Computed values

## Ta5B2C4 (space group P-6m2)
DFT-r2SCAN results
total magnetic moment per atom: 0.00 μB per atom

## Lu3GeSi4 (space group Imma)
DFT-r2SCAN results
E_f: -0.63 eV/atom

## dialuminum trisulfide (Al2S3) (space group C2/m)
DFT-HSE06 results
computed minimum direct energy gap: 2.72 eV
experimental value: Al2S3 (α, P61): band gap = 4.1 eV (300 K)

## CaMgC3 (space group P21/m)
r2SCAN+rVV10 results
E_f: -0.05 eV/atom

## stannous telluride (SnTe) (space group Ama2)
r2SCAN+rVV10 results
bulk modulus B0: 24 GPa
experimental value: SnTe (cubic, Fm-3m): bulk modulus = 43.5 GPa (300 K)

## AgV2O6 (space group P-1), (010) surface
r2SCAN+U+rVV10 results
E_vac − E_VBM: 8.16 eV

## tetragonal Ba2YCu3O6 (space group P4/mmm)
r2SCAN+U results
bulk modulus B0: 107 GPa
experimental value: bulk modulus = 125 GPa (tetragonal, high-pressure X-ray diffraction)

## LiMn11Ge11O33(CO3) (space group P1)
DFT-HSE06 results
remark: the magnetic order is undecided
total magnetic moment per atom: 0.07 μB per atom

## SnGe2 (space group P-3m1), (0001) surface
DFT-r2SCAN results
E_surf: 0.89 J m-2

## rubidium fluoride (RbF) (space group P63/mmc)
DFT-r2SCAN results
ε∞ (r2SCAN): 2.07
experimental value: RbF (Fm-3m): electronic permittivity = 1.93

## Ba2NdAg2 (space group P4/mbm), face: (0 0 1)
PBEsol, with faces that a learned potential relaxed and DFT didn't results
formation energy of a 5 nm nanoparticle from MLIP-relaxed slabs (no DFT relaxation): 0.067 eV/atom

## Ba5Bi2O9Cl2 (space group P63/mmc)
DFT-r2SCAN results
bulk modulus B0: 49 GPa

## Zr16PbC8BiTe6 (space group Amm2)
DFT-r2SCAN results
cell volume per atom: 18.3 A^3/atom

## Rb2FeSi3O9 (space group P-1)
r2SCAN+U results
G-modulus: 34 GPa
Young's modulus (Y): 89 GPa

## ordered Ba0.5Ca0.5Pt2 (space group F-43m)
DFT-PBEsol results
E_f: -0.81 eV/atom

## InNbO3 (space group R3m)
r2SCAN+rVV10 results
calculated density: 6.29 g cm⁻³
E_compound − E_competing phases: 175 meV per atom
energy of cohesion: 5.81 eV/atom